DFT results

Calculations on the recoil ejection of HfCl from the surface of Cl-substituted a-HfO₂ that started with 6.7 OH per nm², with 5.0 Cl per nm² replacing OH (outward-normal kick to the whole HfCl group, 3 Hf-O and 2 Hf-Cl bonds to the surface, Hf 2.36 Å below the highest atom, 1.19 nm² cell, 0 K) with HSE06 on r2SCAN geometries (remark: not checked against measurements; a learned potential made the glass) yield a frozen-geometry removal energy E_rem of neutral HfCl of 18.75 eV.

Calculations on the recoil ejection of SiCl from the surface of Si(100)-(2×1), with one Cl on each dimer atom (kick 25° from the outward normal at a random open azimuth to the group SiCl as a whole, which has 3 Si-Si bonds to the surface and whose Si lies 1.94 Å below the highest atom, 1.18 nm² cell at 0 K) with HSE06 on r2SCAN geometries (remark: the same calculation in r2SCAN missed its lab check on differences between elements' cohesive energies) yield a frozen-geometry removal energy E_rem of neutral SiCl of 6.27 eV.